Calculated properties

DFT-r2SCAN run on a-InGaZnO₄ at a low density of 5.53 g/cm³, O atom (bonded to 1 In, 1 Ga and 1 Zn; 2.96 Å from the defect) at interstitial H (charge -1; as H on metal; nearest metals Zn at 1.7 Å, In at 1.9 Å, Ga at 3.1 Å, Ga at 3.4 Å and Zn at 3.4 Å) (remark: not checked against measurements; a learned potential made the glass; usually not the lowest form at this charge; without the cell's charged background, about 0.2 eV higher per unit of positive charge; with the core hole its sign may differ) finished: initial-state chemical shift of the O 1s binding energy from its mean in the defect-free film = -0.08 eV, O 1s binding energy shift in the initial-state approximation, relative to the same atom without the defect = -0.14 eV